Simulation summary

[LAK on r2SCAN geometries] InGaZnO4 (amorphous, quench rate = 3 K/ps), O atom (bonded to 1 Ga and 3 Zn; 3.97 Å from the defect) at interstitial H (charge -1; as H on metal; nearest metals Zn at 1.8 Å, In at 1.9 Å, Zn at 2.5 Å, In at 3.4 Å and Zn at 3.5 Å) (remark: such values missed their lab check; a learned potential made the glass; usually not the lowest form at this charge; includes a lasting rearrangement of the glass): ¹⁷O quadrupole coupling C_Q (eQV_zz/h) = 2.00 MHz
[DFT-r2SCAN] amorphous oxide of In and Ga in the atomic ratio 2:1, O atom (bonded to 2 In and 1 Ga; 2.95 Å from the defect) at an O vacancy holding two H (charge 0; as two H on metals; the missing O was bonded to 3 In and 1 Ga; nearest metals Ga at 1.9 Å, In at 2.2 Å, In at 2.3 Å, In at 2.5 Å and In at 3.4 Å) (remark: such values missed their lab check; a learned potential made the glass): ¹⁷O quadrupole coupling C_Q (eQV_zz/h) = 5.15 MHz, η (EFG) = 0.44